crystal, symmetry, case, functional, remark, log10 of the vacancy concentration per host atom required to trap 50% of the S at 100 °C, log10 of the vacancy concentration per host atom required to trap 50% of the S at 400 °C, log10 of the vacancy concentration per host atom required to trap 50% of the S at 800 °C
RhAl, Pm-3m, S at a vacancy trap on the Al sublattice, r²SCAN, "not checked against measurements; the small cell strains the interstitial, raising its energy", -47.7, -26.8, -17.1
Ni3Si, Pm-3m, S trapped at a vacancy of Si, RPBE on rescaled r2SCAN geometries, "not checked against measurements; the small cell strains the interstitial, raising its energy", -63.7, -35.7, -22.8
IrSi, Pnma, S at a vacancy trap on the Ir sublattice, RPBE on rescaled r2SCAN geometries, not checked against measurements, -30.7, -17.4, -11.2
ScAl, Pm-3m, S trapped at a vacancy of Al, RPBE on rescaled r2SCAN geometries, not checked against measurements, -20.2, -11.6, -7.6